Crystal	System	Theory	Remark	Result
near-interface N dangling bond back-bonded to three Ga atoms in Al2O3/GaN(0001)	1.0 Å into the GaN from interface 2, the N face, (000-1), of GaN against Al2O3, total charge +1, reaction: among the atoms of N-H + H on an anion, a step that breaks N-H, O-H, Al-O, Al-O and Al-O and forms N-H, O-Al and O-H	HISS	one path at one site in one model; a more direct path may be much lower; more than one step, with one saddle converged; not checked against measurements	reverse barrier 1.77 eV
•Ga≡N3 defect near the HfO2/GaN(0001) interface	0.7 Å into the GaN from interface 1, the Ga face, (0001), of GaN against HfO2, total charge 0, reaction: Ga• + H2 → Ga-H + H	HISS	one path at one site in one model; the end was held apart, and is no minimum; the released atom ends up bonded, not free; a doubtful saddle; no saddle lies above both ends; not checked against measurements	reverse barrier 0.00 eV
regular Al-O bond near the amorphous Al2O3/bixbyite In2O3(001) interface	2.0 Å into the amorphous Al2O3 from interface 2, total charge 0, reaction: Al-O + H2 → Al-H + H-O	r2SCAN meta-GGA	one path at one site in one model; may include a change elsewhere in the stack; an end point may not be fully relaxed; not checked against measurements	reverse barrier 0.58 eV
undercoordinated C atom with three Si neighbours near the interface of 4H-SiC/SiO2 on the polar faces of the 4H-SiC	0.8 Å into the 4H-SiC from interface 2, the C face, (000-1), of 4H-SiC against SiO2, total charge -1, reaction: C-H + H in a bond of the channel → bare C + H2	HISS	one path at one site in one model; the bonds that change differ from those named; an end point may not be fully relaxed; more than one step, with one saddle converged; the path dips below its end; the same calculation in HSE06 missed its lab check	reverse barrier 2.97 eV
near-interface regular Ga–O bond, a-Al2O3 on a-InGa3Zn2O8	0.9 Å into the amorphous InGa3Zn2O8 from interface 2, total charge 0, reaction: Ga-O + H2O → Ga-OH + H-O	HSE06 hybrid DFT	one path at one site in one model; not checked against measurements	reverse barrier 0.83 eV
dangling bond on a silicon atom with two Si and one O nearest neighbors, in the vicinity of the SiO2/Si(001) interface	1.2 Å into the Si from interface 1, total charge 0, reaction: Si• + H2O → Si-OH + H	r2SCAN+rVV10	one path at one site in one model; the released atom ends up bonded, not free; an end point may not be fully relaxed; more than one step, with one saddle converged; not checked against measurements	reverse barrier 1.27 eV
a-Al2O3 surface, OH coverage 7.2 nm⁻²	etch step *Al + *OH + HCl(g) + H2O(g) → *Al-Cl + H2O(g) + H2O(g) (HCl turning OH into H2O, with H2O as the proton's relay), A = 1.11 nm² per surface cell	HSE06-D3(BJ)//r2SCAN+rVV10	not checked against measurements; a barrierless path may exist; a higher saddle may lie on the way; one patch of a glass that a learned potential made; other bonds change too; the saddle covers only a later part of the step; the saddle covers only part of the step; the saddle may be that of another motion; the surface is metastable, as it has a lower form	reverse barrier (from the adsorbed products) 0.26 eV
a Si dangling bond (backed by one Ge, one O and one Si) near the interface of HfO2/SiO2 on Si0.75Ge0.25(001) strained to Si	0.6 Å into the Si0.75Ge0.25 from interface 1, the upper (001) face of Si0.75Ge0.25 against SiO2, total charge +1, reaction: Si-H → bare Si + H in a nearby bond	HSE06 hybrid DFT	one path at one site in one model; this method missed its lab check	reverse barrier 0.79 eV
Si(100)-(2×1) passivated with one Br per dimer atom (two per dimer)	etch step (*Si)2(*SiBr)SiBr + H(g) → Si-H-Si, with the radical bridging the two atoms whose bond has parted (H• breaking the Si-Si back bond), A = 1.18 nm² per surface cell	rev-vdW-DF2//r2SCAN+rVV10	r2SCAN+rVV10 missed its lab check on barriers; semilocal DFT tends to lower or remove radicals' barriers; the saddle covers only a later part of the step; the saddle covers only part of the step	reverse barrier 0.28 eV
Nb(110) with 0.8 F per nm² on its terrace	etch step *NbOF2 + *F → NbOF3(g) (the Nb is an adatom, and takes F from the terrace), 1.23 nm² cell	r2SCAN+rVV10	not checked against measurements; the saddle may be that of another motion	reverse barrier (from the adsorbed products) 0.13 eV
an N dangling bond (backed by three Ga) near the interface of Si3N4 on the polar faces of GaN	0.9 Å into the GaN from interface 2, the N face, (000-1), of GaN against Si3N4, total charge 0, reaction: N• + H2 → N-H + H	HISS	one path at one site in one model; the released atom ends up bonded, not free; an end point may not be fully relaxed; more than one step, with one saddle converged; the path dips below its end; not checked against measurements	reverse barrier 0.95 eV
a regular Ga-O bond near the interface of amorphous HfO2 on amorphous InGa3Zn2O8	1.6 Å into the amorphous InGa3Zn2O8 from interface 2, total charge 0, reaction: among the atoms of Ga-O + H2, a step that breaks Ga-O, In-O, In-O, Hf-O, Hf-H and H-H and forms In-H, O-Hf and O-H	RPBE	one path at one site in one model; a more direct path may be much lower; the products have a lower arrangement; not checked against measurements	reverse barrier 0.12 eV
a Si dangling bond (backed by two O and one Si) near the interface of SiO2 on Si0.75Ge0.25(110) strained to Si	1.4 Å into the amorphous SiO2 from interface 1, total charge 0, reaction: Si• + H2O → Si-OH + H	r2SCAN+rVV10	one path at one site in one model; the released atom ends up bonded, not free; an end point may not be fully relaxed; more than one step, with one saddle converged; not checked against measurements	reverse barrier 1.06 eV
TiN (100) surface, no adsorbates	etch step *NH2 + *NH → *N + NH3(g) (NH3 forming from NH2 and a neighbouring NH; once the site has reacted with 3 HCl), A = 1.16 nm² per surface cell	rev-vdW-DF2//r2SCAN+rVV10	not checked against measurements; a higher saddle may lie on the way; its electronic state is in doubt; the initial surface may have a lower form; the saddle covers only a later part of the step; the saddle covers only part of the step	reverse barrier (from the adsorbed products) 1.49 eV
O vacancy in the vicinity of the a-Al2O3/a-HfO2 interface	0.9 Å into the amorphous Al2O3 from interface 1, total charge +2, reaction: H in the O vacancy + H on a nearby anion → the vacancy + H2	r2SCAN meta-GGA	one path at one site in one model; not checked against measurements	reverse barrier 2.11 eV
amorphous InGaZnO4 at zero adsorbate coverage	etch step *GaF2 + HF(g) → *GaF2-F + H (on 1 O) (HF splitting its H-F bond; once the site has reacted with 2 HF), A = 1.16 nm² per surface cell	RPBE//r2SCAN+rVV10	not checked against measurements; a lower path may exist; a surface atom is also pulled from its site; one patch of a glass that a learned potential made; other bonds change too; the product isn't quite the equation's	reverse barrier 0.93 eV
an O vacancy near the interface of amorphous Al2O3 on amorphous InGaZn4O7	2.1 Å into the amorphous Al2O3 from interface 2, total charge +2, reaction: H in the O vacancy + H on a nearby anion → the vacancy + H2	HISS	one path at one site in one model; the products have a lower arrangement; not checked against measurements	reverse barrier 0.35 eV; reaction energy (final less initial state) 1.02 eV
amorphous SiO2 with 1.4 free OH per nm²	ligand transfer O* + SF4 → O-SF3* + F*, which hands F to a top Si atom (originally bonded to 4 O), A = 1.45 nm² per surface cell	HSE06-D3(BJ)//r2SCAN+rVV10	not checked against measurements; one patch of a glass that a learned potential made; other bonds change too; the site is in a strained three-membered ring; the surface is metastable, as it has a lower form	reverse barrier 1.99 eV
dangling bond on a Ga atom back-bonded to two As and one O, near the interface between Al2O3 and In0.5Ga0.5As(001) terminated by cations	0.5 Å into the In0.5Ga0.5As from interface 2, the lower cation-terminated (001) face of In0.5Ga0.5As against Al2O3, total charge +1, reaction: Ga-H → bare Ga + H in a nearby bond	HSE06 hybrid DFT	one path at one site in one model; the bonds that change differ from those named; an end point may not be fully relaxed; the products have a lower arrangement; not checked against measurements	reverse barrier 0.22 eV
O vacancy in the vicinity of the a-InGaZnO4/a-SiO2 interface	6.4 Å into the amorphous InGaZnO4 from interface 1, total charge 0, reaction: the O vacancy + H2 → 2 H on its cations	r2SCAN meta-GGA	one path at one site in one model; may include a change elsewhere in the stack; not checked against measurements	reverse barrier 1.26 eV
bare (10-10)-oriented GaN substrate	etch step COF2(g) → COF (on 1 Ga and 1 N) + F (on 1 Ga) (COF2 breaking its C-F bond), 0.99 nm² slab model	r2SCAN+rVV10	not checked against measurements; a barrierless path may exist; the path starts from an adduct; the saddle covers only a later part of the step; the saddle covers only part of the step	reverse barrier 1.96 eV
a Ga dangling bond (backed by three N) near the interface of SiO2 on the polar faces of Al0.25Ga0.75N	0.6 Å into the Al0.25Ga0.75N from interface 1, the metal face, (0001), of Al0.25Ga0.75N against SiO2, total charge 0, reaction: among the atoms of Ga• + HF, a step that breaks O-H and forms O-H	r2SCAN+rVV10	one path at one site in one model; a more direct path may be much lower; more than one step, with one saddle converged; not checked against measurements	reverse barrier 0.55 eV
an O vacancy near the interface of amorphous Al2O3 on amorphous In3GaZn2O8	2.1 Å into the amorphous Al2O3 from interface 2, total charge +2, reaction: H in the O vacancy + H on a nearby anion → the vacancy + H2	r2SCAN meta-GGA	one path at one site in one model; not checked against measurements	reverse barrier 0.60 eV
an O vacancy near the interface of amorphous HfO2 on amorphous SiO2	2.0 Å into the amorphous HfO2 from interface 1, total charge 0, reaction: among the atoms of the O vacancy + H2, a step that breaks Hf-H, Hf-O, Hf-H, Hf-O, Hf-O and Hf-H and forms Hf-O, Hf-H, Hf-O, Hf-O, Hf-O, Hf-O, Hf-H, Hf-H and O-Si	RPBE	one path at one site in one model; a more direct path may be much lower; may include a change elsewhere in the stack; a doubtful saddle; no saddle lies above both ends; not checked against measurements	reverse barrier 1.33 eV
N dangling bond (back-bonded to two Ga and one Al) near the Al2O3/Al0.25Ga0.75N(0001) interface	1.1 Å into the Al0.25Ga0.75N from interface 2, the N face, (000-1), of Al0.25Ga0.75N against Al2O3, total charge 0, reaction: N• + H2 → N-H + H	LC-ωPBE	one path at one site in one model; a doubtful saddle; no saddle lies above both ends; not checked against measurements	reverse barrier 0.66 eV
Si(110) with all other surface sites terminated by H	reaction SiH2CH3* + H* → SiH2* + CH4(g) (elimination from an adsorbed fragment; the group's CH3 leaves with the other site's H) at two bonded surface atoms (Ge-SiH2CH3 and Ge-H), lateral cell size 1.25 nm²	rev-vdW-DF2//r2SCAN+rVV10	not checked against measurements; the path's product lies well above the lowest	reverse barrier (from the adsorbed products) 1.01 eV
amorphous Ta2O5 with 4.7 OH per nm²	reaction O-Hf(C5H5)(NMe2)2* + H2O → O-Hf(C5H5)(NMe2)(OH)* + HNMe2 (co-reactant's ligand exchange; following O-H* + HfCp(NMe2)3 → O-Hf(C5H5)(NMe2)2* + HNMe2; the grafted Hf is bonded to one O of the surface), 1.27 nm² cell	r2SCAN+rVV10	this method missed its lab check on barriers; a higher saddle may lie on the way; a lower path may exist; one patch of a glass that a learned potential made; other bonds change too; the barrier may be largely the molecule's release from another site	reverse barrier (from the adsorbed products) 0.97 eV; overall barrier (largest rise from any state to a later one, desorption included) 1.34 eV
otherwise clean silicon(001)-2×1 with one carbon atom in the nearest like top site not bonded to the site	reaction SiH3* → SiH2* + H* (decomposition of an adsorbed fragment; the group's H moves to a surface Si atom that is three or more bonds from its site, and its Si atom bonds to a surface Si atom that is bonded to its site) at the two atoms of one dimer (Si-SiH3 and Si-H), lateral cell area of 2.36 nm²	RPBE//r2SCAN+rVV10	r2SCAN+rVV10 missed its lab check on barriers; a bare dimer is flat rather than buckled in some state; a lower path may exist; a spin crossing wasn't calculated; a structure isn't fully relaxed; its electronic state is in doubt; the product isn't quite the equation's	reverse barrier (from an intermediate) 0.40 eV
single O vacancy in the near-interface region of an amorphous Al2O3/(-201)-oriented β-Ga2O3 structure	0.7 Å into the amorphous Al2O3 from interface 2, total charge +1, reaction: H in the O vacancy → the vacancy + H on a nearby anion	r2SCAN meta-GGA	one path at one site in one model; the end is hardly a minimum; the products have a lower arrangement; not checked against measurements	reverse barrier 0.00 eV; reaction energy (final less initial state) 2.45 eV
β-Si3N4(0001) terminated with 6.0 NH2 and 6.0 NH groups per nm²	reaction N-MoCl4* + NH3 → N-MoCl3(NH2)* + HCl (co-reactant's ligand exchange; following N-H* + MoCl5 → N-MoCl4* + HCl; the grafted Mo is bonded to one N of the surface; one surface proton has also moved), lateral cell area of 1.50 nm²	ωB97M-V//r2SCAN+rVV10	r2SCAN+rVV10 missed its lab check on barriers; other bonds change too	reverse barrier (from the adsorbed products) 0.35 eV; overall barrier (largest rise from any state to a later one, desorption included) 1.59 eV
O vacancy near the interface of orthorhombic Hf0.5Zr0.5O2(100) on amorphous SiO2	1.8 Å into the orthorhombic Hf0.5Zr0.5O2 from interface 1, total charge 0, reaction: the O vacancy + H2 → 2 H on its cations	HSE06 hybrid DFT	one path at one site in one model; an end point may not be fully relaxed; more than one step, with one saddle converged; the path dips below its end; not checked against measurements	reverse barrier 1.59 eV
GaAs(110), with one OH on each top Ga and one H on each top As	etch step *Ga + *AsH2 + HCl(g) → *Ga-Cl + AsH3(g) (HCl turning AsH2 into AsH3; once the site has reacted with 1 HCl), A = 1.35 nm² per surface cell	ωB97M-V//r2SCAN+rVV10	not checked against measurements; a barrierless path may exist; a higher saddle may lie on the way; a lower path may exist; a surface atom is also pulled from its site; the saddle covers only a later part of the step; the saddle covers only part of the step; the surface is metastable, as it has a lower form	reverse barrier (from the adsorbed products) 0.26 eV